Formula & Symmetry & Case & Theory & Remark & Result \\
\hline
(11-20)-oriented BiRuO3 surface & No. 161 & 8.7 Å slab & r²SCAN & - & DOS near E_F (about ±0.2 eV) 0.652 states/eV per atom \\
(11-20)-oriented WC-type TaC surface & - & 6.0 Å slab & PBEsol & - & DOS near E_F (about ±0.2 eV) 0.497 states/eV per atom \\
HfZr2N3 & No. 71 & - & LDA & - & DOS near E_F (about ±0.2 eV) 0.323 states/eV per atom \\
Nb2Mo3 & I4/mmm & (110) surface, 9.0 Å film & PBEsol & - & DOS near E_F (about ±0.2 eV) 0.784 states/eV per atom \\
L10 PdNi & - & - & r2SCAN+rVV10 & - & DOS near E_F (about ±0.2 eV) 1.256 states/eV per atom; average Fermi velocity 3.310 10⁵ m/s; spin polarisation near the Fermi level -77.61 %; maximum local spin moment 0.949 Bohr magnetons \\
(10-10)-oriented MgYAg surface & No. 189 & 13.1 Å slab & optB88-vdW & - & DOS near E_F (about ±0.2 eV) 0.984 states/eV per atom \\
HfZrH4 & C2/m & (010) surface, 5.3 Å film & LDA & - & DOS near E_F (about ±0.2 eV) 0.333 states/eV per atom \\
(001)-oriented PtCu4 surface & No. 71 & 19.7 Å slab & r²SCAN & - & DOS near E_F (about ±0.2 eV) 0.371 states/eV per atom \\
TiN & - & - & PBE+rVV10L & - & DOS near E_F (about ±0.2 eV) 0.425 states/eV per atom; average Fermi velocity 7.008 10⁵ m/s \\
(11-20)-oriented WC-type WN surface & - & 5.7 Å slab & PBEsol & - & DOS near E_F (about ±0.2 eV) 0.340 states/eV per atom \\
ZrSnSe2Te2 & No. 6 & - & PBE+D3(BJ) & - & DOS near E_F (about ±0.2 eV) 0.288 states/eV per atom \\
Ta2NbTe6 & No. 12 & - & r²SCAN & - & DOS near E_F (about ±0.2 eV) 0.364 states/eV per atom \\
LaNi2Ge2 & I4/mmm & (100) surface, 8.3 Å film & PBEsol & doubtful & DOS near E_F (about ±0.2 eV) 0.679 states/eV per atom \\
(100)-oriented LaNiZnSi surface & No. 65 & 6.2 Å slab & PBE & - & DOS near E_F (about ±0.2 eV) 0.686 states/eV per atom \\
CuAl3 & No. 164 & - & PBE+D3(BJ) & - & DOS near E_F (about ±0.2 eV) 0.325 states/eV per atom \\
WMo2 & - & (001)-oriented slab, around 13 Å thick, {110} surface in the parent cubic setting & PBE & - & DOS near E_F (about ±0.2 eV) 0.774 states/eV per atom \\
(110)-oriented PbBi surface & No. 123 & 10.0 Å slab & PW91 & doubtful & DOS near E_F (about ±0.2 eV) 0.651 states/eV per atom \\
Hf2SSe2Te & Cm & sheet, 1 layer & LDA & doubtful: differences from other cells or methods may come from unequal k-meshes, smearings or other settings & DOS near E_F (about ±0.2 eV) 0.104 states/eV per atom \\
(100)-oriented TiVGe2Si2 surface & No. 5 & 6.3 Å slab & r²SCAN & - & DOS near E_F (about ±0.2 eV) 0.627 states/eV per atom \\
ScCuSi & - & (10-10)-oriented slab, ca. 11 Å thick, in the ordered crystal's own setting & r2SCAN+D3(BJ) & - & DOS near E_F (about ±0.2 eV) 0.252 states/eV per atom \\
TiNbSi4 & No. 22 & - & PBE & - & DOS near E_F (about ±0.2 eV) 0.261 states/eV per atom \\
(0001)-oriented alpha-Zr surface & No. 194 & 7.7 Å slab & WC & - & DOS near E_F (about ±0.2 eV) 1.624 states/eV per atom \\
Pd & - & - & PBEsol & - & DOS near E_F (about ±0.2 eV) 2.138 states/eV per atom; average Fermi velocity 2.963 10⁵ m/s \\
CaZn2Sb2 & No. 164 & - & PBE & - & DOS near E_F (about ±0.2 eV) 0.042 states/eV per atom \\
bunsenite (NiO) & - & (001) surface, 8.4 Å slab & revPBE & not the ground state & DOS near E_F (about ±0.2 eV) 0.446 states/eV per atom; maximum local spin moment 1.539 Bohr magnetons \\
CdI2-type FeBr2 & - & 2D slab, number of layers: 1 & r2SCAN+rVV10 & - & DOS near E_F (about ±0.2 eV) 0.812 states/eV per atom; spin polarisation near the Fermi level -100 %; maximum local spin moment 3.577 Bohr magnetons \\
ZrSeTe & No. 156 & - & PBE+D3(BJ) & - & DOS near E_F (about ±0.2 eV) 0.259 states/eV per atom; average Fermi velocity 4.210 10⁵ m/s \\
(001)-oriented W3Ge2Si4 surface & No. 12 & 4.5 Å slab & rSCAN & - & DOS near E_F (about ±0.2 eV) 0.423 states/eV per atom \\
(110)-oriented Ru2PtCoAl2 surface & No. 99 & 8.2 Å slab & PBEsol & - & DOS near E_F (about ±0.2 eV) 1.016 states/eV per atom; spin polarisation near the Fermi level 7.06 %; maximum local spin moment 1.294 Bohr magnetons \\
(110)-oriented FeNiZnSn surface & No. 99 & 8.6 Å slab & WC & - & DOS near E_F (about ±0.2 eV) 0.554 states/eV per atom; spin polarisation near the Fermi level -25.24 %; maximum local spin moment 2.771 Bohr magnetons \\
SnGe2 & No. 164 & - & PBEsol+D3(BJ) & - & DOS near E_F (about ±0.2 eV) 0.058 states/eV per atom \\
(101)-oriented NiIn2 surface & No. 140 & 10.5 Å slab & RPBE & doubtful & DOS near E_F (about ±0.2 eV) 0.604 states/eV per atom \\